{"compound": "TiSnS2", "space_group": "P3m1, trigonal", "method": "r2SCAN+rVV10", "states at the Fermi level [per eV per atom]": 0.59}
{"compound": "LaIrPO", "space_group": "P4/nmm", "method": "r²SCAN", "states at the Fermi level [per eV per atom]": 0.26}
{"compound": "SrLaN2", "space_group": "C2/m", "method": "r²SCAN", "states at the Fermi level [per eV per atom]": 0.20}
{"compound": "La2Ga3Ge", "space_group": "Pmm2, orthorhombic", "method": "r²SCAN", "states at the Fermi level [per eV per atom]": 0.38}
{"compound": "Ti3S4", "space_group": "Cmmm, orthorhombic", "method": "r²SCAN", "states at the Fermi level [per eV per atom]": 0.58}
{"compound": "Mg3Au5", "space_group": "Cmmm, orthorhombic", "method": "r²SCAN", "states at the Fermi level [per eV per atom]": 0.25}
{"compound": "YPdAsO", "space_group": "P4/nmm, tetragonal", "method": "r²SCAN", "states at the Fermi level [per eV per atom]": 0.37}
{"compound": "Mg3TiPt4", "space_group": "P4/mmm, tetragonal", "method": "r²SCAN", "states at the Fermi level [per eV per atom]": 0.40}
{"compound": "LaPd6Sn", "space_group": "P4/mmm, tetragonal", "method": "r²SCAN", "states at the Fermi level [per eV per atom]": 0.24}
{"compound": "Y2NiIn3", "space_group": "Pmm2", "method": "r²SCAN", "states at the Fermi level [per eV per atom]": 0.55}
{"compound": "SrPt2In", "space_group": "Pmma, orthorhombic", "method": "r²SCAN", "states at the Fermi level [per eV per atom]": 0.46}
{"compound": "Eu4Cd2TlPb", "space_group": "P4/mmm, tetragonal", "method": "r²SCAN", "states at the Fermi level [per eV per atom]": 0.57}
{"compound": "Ti2ZnO", "space_group": "Cmcm, orthorhombic", "method": "r²SCAN", "states at the Fermi level [per eV per atom]": 0.50}
{"compound": "Sc2Ni3Rh", "space_group": "R-3m, rhombohedral", "method": "r²SCAN", "states at the Fermi level [per eV per atom]": 0.92}
{"compound": "YAg2Zn9", "space_group": "R-3m, rhombohedral", "method": "r²SCAN", "states at the Fermi level [per eV per atom]": 0.20}
{"compound": "Sc2InSi", "space_group": "Amm2, orthorhombic", "method": "r²SCAN", "states at the Fermi level [per eV per atom]": 0.66}